DFT results

Compound	Space group	Case	Theory	Remark	Work function [eV]	experiment
Heusler Ni$_{2}$SnTi	-	(1 1 0) surface, 6.4 Å film	HSE12s+SOC	-	4.3	-
WRh3	I4/mmm	(100) surface, 7.6 Å film	HSE06 hybrid DFT	-	4.9	-
cubic HfRhRuZr	No. 216	(1 1 0) surface, 4.6 Å film	r2SCAN+rVV10+SOC	-	4.1	-
trigonal Co$_{2}$GaGe$_{2}$	No. 164	(0001) surface, 18.9 Å film	HSE06 hybrid DFT	doubtful	4.8	-
hexagonal Cu$_{3}$Si	No. 194	(0001) surface, 4.1 Å film	DFT-LDA	-	5.0	-
tetragonal Ag$_{8}$Pd	No. 139	(1 1 0) surface, 12.1 Å film	DFT-LDA	-	4.5	-
tetragonal Al$_{2}$Co$_{2}$Cu	No. 139	(1 1 0) surface, 6.0 Å film	DFT (PBEsol)	-	4.7	-
tetragonal SbTeY$_{2}$	No. 123	(1 1 0) surface, 12.2 Å film	HISS+SOC	doubtful	3.1	-
hexagonal RhSn	No. 194	(11$\bar{2}$0) surface, 7.8 Å film	MS-B86bl	-	4.3	-
ScPdIn2	C2/m	(110) surface, 6.7 Å film	HSE06 hybrid DFT	-	4.0	-
Sr2AgZn	P4/mmm	(110) surface, 5.4 Å film	HSE12	-	2.5	-
hexagonal close-packed Ba	-	(0001) surface, 10.7 Å film	r2SCAN meta-GGA	-	2.3	Ba (bcc, Im-3m): work function 2.49 eV (polycrystal)
monoclinic AgAs$_{3}$Sn$_{2}$	No. 9	(0 1 0) surface, 6.4 Å film	DFT (PBEsol)	doubtful	4.8	-
NbW2Mo	F-43m	(110) surface, 11.2 Å film	r2SCAN meta-GGA	-	4.6	-
tetragonal Cu$_{4}$MoPt$_{5}$	No. 123	(1 0 1) surface, 10.9 Å film	DFT (PBEsol)	-	5.1	-
orthorhombic CoScZr$_{2}$	No. 62	(1 1 0) surface, 7.6 Å film	r2SCAN meta-GGA	-	3.8	-
orthorhombic Ni$_{5}$Ta$_{2}$	No. 72	(0 1 0) surface, 10.9 Å film	MS0	-	4.6	-
tetragonal AlNbRu$_{2}$	No. 123	(1 1 0) surface, 6.5 Å film	r2SCAN meta-GGA	-	4.7	-
hexagonal Al$_{3}$Nb$_{2}$Pd	No. 194	(10$\bar{1}$0) surface, 13.5 Å film	vdW-DF-C09	-	3.9	-
GeTe2	I-42d	(110) surface, 12.3 Å film	HSEsol+SOC	doubtful	4.9	-
orthorhombic Co$_{5}$Ta	No. 65	(1 0 0) surface, 7.1 Å film	r2SCAN+rVV10	-	4.5	-
orthorhombic Nb$_{2}$Ti	No. 63	(0 0 1) surface, 11.9 Å film	vdW-DF3-opt1	-	4.7	-
tetragonal MoNi$_{2}$Pt	No. 139	(1 0 0) surface, 7.5 Å film	r2SCAN meta-GGA	-	5.0	-
orthorhombic Cs$_{2}$NiPo$_{2}$	No. 71	(0 1 0) surface, 12.6 Å film	r2SCAN meta-GGA	-	3.4	-